| formula | space group | functional | mean atomic volume [Å3/atom] |
|---|---|---|---|
| orthorhombic TiCu3Si3 | Pmn2_1 | DFT-r2SCAN | 13 |